At the r²SCAN+rVV10 level, C7H5AlCl2O2 (P-1) shows a per-atom electron population of the occupied O(2p) states of 4.8, an occupied O 2p band centre relative to the VBM of -4.60 eV, a per-atom electron population of the occupied Cl(3p) states of 5.5 and an occupied Cl 3p band centre relative to the VBM of -1.78 eV. At the r2SCAN level, Zr2MoGa (P4/mmm) shows a perceptual lightness L* of 78, a color coordinate a* of 1, a yellowness (b*) of -5 and a metric chroma C*$_{ab}$ of 5. According to r2SCAN, IrRh$_6$V$_2$ (C2/m) has a 400–700 nm absorption cross section per volume of a sphere in water in the small-particle limit of 6.3 μm²/μm³ and a 700–1350 nm absorption cross section per volume of a sphere in water in the small-particle limit of 1.9 μm²/μm³. At the r2SCAN level, Zn2Ti3O8 (R-3m) shows a per-atom electron population of the occupied Zn(3d) states of 9.9, an occupied Zn 3d band centre relative to the VBM of -4.64 eV, a per-atom electron population of the occupied Ti(3d) states of 1.9, an occupied Ti 3d band centre relative to the VBM of -3.46 eV, a per-atom electron population of the occupied O(2p) states of 5.0 and an occupied O 2p band centre relative to the VBM of -2.76 eV. According to r2SCAN, ZrTaCr (Imma) has an optical reflectivity R at 450 nm of 54 %, an optical reflectivity R at 550 nm of 61 %, an optical reflectivity R at 633 nm of 62 % and an optical reflectivity R at 650 nm of 62 %. At the r2SCAN level, Al$_4$La$_3$Pt$_4$ (Immm) shows an optical reflectivity R at 450 nm of 46 %, an optical reflectivity R at 550 nm of 46 %, an optical reflectivity R at 633 nm of 54 % and an optical reflectivity R at 650 nm of 55 %. According to r²SCAN+rVV10, C$_{18}$H$_{17}$N$_3$OS (P-1) has an effective mass of electrons of 3.30 m_0. At the r2SCAN level, Ag5Cl2F5 (P-1) shows a formation energy per atom of -1.1 eV/atom. At the r2SCAN level, Ac2AgOsO8 (P-1) shows an atomic volume of 14 Å3/atom. At the r2SCAN level, Ga$_2$GePdSr (Cmcm) (remark: metallic, and in good metals electrons carry most of the heat) shows a Pugh's ductility index (B/G) of 2.01, a speed of longitudinal sound waves of 4.33 km/s, a transverse elastic wave velocity v$_t$ of 2.37 km/s, a Debye sound velocity v$_D$ of 2.64 km/s, a Debye temperature of 289 K and a κ$_{min}$ of 0.68 W/m·K. At the r2SCAN level, Au$_3$Ba$_2$Si (Pmm2) shows a product of resistivity and electron mean free path along the least favourable axis of 36.4 ×10⁻¹⁶ Ω m². At the r²SCAN+rVV10 level, AsSbSe$_2$Te (R3m) shows an energy separation between the two highest valence bands of 1.33 eV. At the r2SCAN level, MoNbSi (P-62m) shows a real relative permittivity (n² − k²) at 633 nm of 17 and an absorptive part ε$_2$ of the complex permittivity for 633 nm light of 33. According to r²SCAN+U, V3O(PO4)3 (P21/m) has a magnetization M of 0.2 Bohr magnetons per atom. According to r²SCAN+rVV10, GeScTe$_3$ (P2$_1$/m) has a N(E$_F$) including spin-orbit coupling of 0.36 per eV per atom. According to r²SCAN+U, double perovskite La$_2$NiO$_6$Pt has a 11 component of the elastic stiffness tensor in Voigt notation of 250 GPa, a 12 component of the elastic stiffness tensor in Voigt notation of 150 GPa, a 13 component of the elastic stiffness tensor in Voigt notation of 133 GPa, a 22 component of the elastic stiffness tensor in Voigt notation of 201 GPa, a 23 component of the elastic stiffness tensor in Voigt notation of 117 GPa and a 33 component of the elastic stiffness tensor in Voigt notation of 284 GPa. According to r2SCAN, Cu$_4$FeGe$_2$S$_8$Zn (Amm2) has a Cu-site V$_{zz}$ of -1.54 ×10²¹ V/m², a Cu-site field-gradient asymmetry parameter of 0.09, an absolute value of the nuclear quadrupole coupling constant of copper of 8.18 MHz, a highest Cu NQR frequency of 4.10 MHz, a Zn-site V$_{zz}$ of 2.29 ×10²¹ V/m² and a Zn-site field-gradient asymmetry parameter of 0.06. At the r2SCAN level, FeGeNi$_2$ (P4/mmm) shows a mean Ni Bader volume of 11.3 Å^3, a mean Fe Bader volume of 10.4 Å^3 and a mean Ge Bader volume of 13.3 Å^3. According to r²SCAN+U, La$_2$MnO$_7$Sb (Imma) has an effective mass of electrons of 1.10 m_0. At the r²SCAN+U+rVV10 level, Br$_6$Cs$_2$FeSn (Immm) shows a m$_e$*[100] of 1.0 m_0, an effective mass of electrons along the crystallographic c axis of 1.2 m_0 and a b-axis electron effective mass of 1.3 m_0. According to r2SCAN, K$_2$O$_4$SmTb (P2/m) (remark: 4f levels left out) has an energy above the convex hull of 3 meV per atom and a mass per unit volume of 5.63 g cm⁻³. At the r2SCAN level, Ga$_5$Mg (Cm) shows an absorptive part of the interband relative permittivity at 0.5 eV of 254, an absorptive part of the interband relative permittivity at 0.75 eV of 141, an absorptive part of the interband relative permittivity at 1 eV of 107, an absorptive part of the interband relative permittivity at 1.25 eV of 61, an absorptive part of the interband relative permittivity at 1.5 eV of 43 and an absorptive part of the interband relative permittivity at 2 eV of 24. According to r2SCAN, Ge$_3$Ir$_4$SiY$_2$ (P-4m2) has a plasma frequency ω$_p$ of 3.94 eV, an RMS Fermi velocity of 4.76 ×10⁵ m/s, a bulk resistivity × electron mean free path of 16.2 ×10⁻¹⁶ Ω m², a minimum plasma frequency of 2.20 eV, a largest principal plasma frequency of 4.57 eV and an electrical resistivity times electron mean free path (ρ·λ) for transport along the best axis of 12.3 ×10⁻¹⁶ Ω m². At the r2SCAN level, Zr2Ni3RhSi4 (P-4m2) shows an average Bader charge of Zr of 1.70 e, an average Bader charge of Ni of -1.08 e, an average Bader charge of Rh of -1.39 e and an average Bader charge of Si of 0.31 e.